Computed values

| Formula | Case | Method | Remark | Shortest bond length Y-O [Å] | Longest bond length Y-O [Å] | Bond length Y-C (to the adsorbate) [Å] |
|---|---|---|---|---|---|---|
| C-type (bixbyite) Y₂O₃(111) without adsorbates | surface Y atom (bonded to 5 O, and to C of the adsorbate; 0.9 Å below the adsorbate-free surface's top heavy atom) beside reacted SiMe3Cl (split into C3H9Si (on O and Y) and Cl (on Y)), coverage = 0.52/nm2 | r2SCAN+rVV10 | other products may be lower | 2.15 | 2.42 | 2.99 |